Simulation summary

Formula & Space group & System & Theory & Remark & Result \\
\hline
orthorhombic CuBi & Pmma, #51 & ε_biax = -1% in the (001) plane & rev-vdW-DF2 & - & E_strain 2.284 meV/atom; mean biaxial stress (tension positive) -1.562 GPa \\
tetragonal Mo2N & - & under uniaxial strain of +1.6% in the [110] direction & MACE-MPA-0 (machine-learned potential) & - & E_strain 2.105 meV/atom; applied uniaxial stress (σ > 0 for tension) 3.433 GPa \\
monoclinic Cd2Ge3O8 & C2/m, #12 & under uniaxial strain of +2.4% in the [100] direction & DFT-PBEsol & - & E_strain 2.994 meV/atom; applied uniaxial stress (σ > 0 for tension) 3.538 GPa \\
Sn3SeTe2 & I4/mmm & +1% uniaxial strain along [001] & DFT-PBEsol & - & E_strain 1.169 meV/atom; applied uniaxial stress (σ > 0 for tension) 1.260 GPa \\
beta-Nb2C & P-31m & -1% uniaxial strain along [11-20] & PET-OMAD-S (machine-learned potential) & - & E_strain 1.020 meV/atom; applied uniaxial stress (σ > 0 for tension) -2.344 GPa \\
cubic NaTaF6 & Fm-3m, #225 & under biaxial strain of +3% in the (111) plane, other dimensions fixed & PET-OMat-S+D3(BJ) (machine-learned potential) & - & E_strain 5.373 meV/atom; mean biaxial stress (tension positive) 1.408 GPa \\
Sn4CSi3 & Amm2 & +0.5% biaxial strain in the (001) plane & GFN1-xTB (tight binding) & - & E_strain 0.224 meV/atom; mean biaxial stress (tension positive) 0.344 GPa \\
cubic NaSrHfNbO6 & F-43m, #216 & under biaxial strain of +3% in the (001) plane, other dimensions fixed & DFT-r2SCAN & - & E_strain 31.12 meV/atom; mean biaxial stress (tension positive) 12.04 GPa \\
orthorhombic Sr3SnTe4 & Pmm2, #25 & uniaxial ε_[001] = +2%, ε_⊥ = 0 & DFT-PBEsol & - & E_strain 2.226 meV/atom; applied uniaxial stress (σ > 0 for tension) 1.104 GPa \\
rhombohedral CdZn6Se7 & R3m, #160 & ε_biax = +0.75% in the (0001) plane & PET-OMat-S (machine-learned potential) & - & E_strain 0.918 meV/atom; mean biaxial stress (tension positive) 0.792 GPa \\
trigonal La2Au6Al & P-3m1, #164 & under uniaxial strain of +1.6% in the [0001] direction & DFT-PBEsol & doubtful & E_strain 1.080 meV/atom \\
tetragonal Ag4Cu3Al & I4/mmm, #139 & under uniaxial strain of +2.4% in the [001] direction & EAM (force field) & - & E_strain 1.499 meV/atom; applied uniaxial stress (σ > 0 for tension) 1.362 GPa \\